Computed values

δ-MoN in P63mc, neutral N vacancy (site 2 of 2), 32-atom cell by DFT (LDA) -> N(E) within ~0.4 eV of EF 0.413 states/eV per atom
Bi2InSbTe6 in Pm by PET-OMAD-S+D3(BJ) (machine-learned potential) -> average volume per atom 30.2 Å3/atom
MoWO6 in P4mm, tetragonal by DFT-PBE -> heat of formation -2.03 eV/atom
Zn5MgO6 in P3m1, trigonal, Zn_i[0], 36-atom cell, from the pure elements by MACE-MPA-0 (machine-learned potential) -> defect formation enthalpy ΔHf 3.26 eV
calcium digermanide in P63mc, hexagonal by DFT-PBE (remark: doubtful: it includes the strain energy of another functional's geometry) -> heat of formation -0.47 eV/atom
Sc2Sb6SeSTe10, 2D sheet by DFT-PBEsol (remark: doubtful) -> conduction band minimum below the vacuum level 4.11 eV
(010) ZrHfN2 surface in C2/m, monoclinic, 7.9 Å film by vdW-DF-cx -> workfunction 4.03 eV
K2BiAsSnS6 in P3 by GW (G₀W₀@PBE) -> calculated electronic band gap 2.32 eV
GaInP2 in P3m1, trigonal, V_P[0] (site 1 of 6), 36-atom cell, from the pure elements by DFT-PBE -> defect formation enthalpy ΔHf 2.17 eV
PbSnGeSi in Pmm2, orthorhombic by PET-OMAD-S (machine-learned potential) -> average volume per atom 28.9 Å3/atom
Co2B, (101) film, about 8 Å thick, with P for the outermost B by optB88-vdW -> calculated electronic band gap 0.00 eV
Al4P2S3, slab cut parallel to the (11-20) plane, about 8 Å thick (on the ordered crystal's own axes), with Te for the outermost S by r2SCAN+D3(BJ) -> workfunction 5.59 eV
(11-20) MgCdSSe surface in R3m, rhombohedral, 4.2 Å film by HSE06@PBE -> calculated electronic band gap 3.54 eV
Al3GaB2N6 in Cm, monoclinic by DFT (LDA) (remark: doubtful: it includes the strain energy of another functional's geometry) -> heat of formation -1.10 eV/atom
HfZrO4 in P-4m2, neutral Hf vacancy, 24-atom cell by DFT-PBE -> total spin magnetic moment of the cell 4 Bohr magnetons, maximum site-projected spin moment 0.648 Bohr magnetons
(10-10) delta′-niobium nitride surface in P63/mmc, hexagonal, 10.3 Å film by PET-OMAD-S (machine-learned potential) -> surface energy σ 1.94 J m-2